Simulation summary

At the DFT-PBEsol level, GaGe2Sb (I-42d) (at 4.5 GPa) (remark: without LO-TO splitting) shows a highest zone-center phonon of 297 cm⁻¹.
According to DFT-PBEsol, Ba4Hf3O10 (I4/mmm) (+2.25% shear strain between [100] and [001]) (remark: without LO-TO splitting) has a highest zone-center phonon of 709 cm⁻¹.
According to DFT-HSE06, Ca3N2 (calcium nitride) (P-3m1) (ε_biax = -1.2% in the (10-10) plane) (remark: without LO-TO splitting) has a highest zone-center phonon of 427 cm⁻¹.
At the DFT-r2SCAN level, KInO2 (P6_3/mmc) (remark: without LO-TO splitting) shows a highest zone-center phonon of 515 cm⁻¹.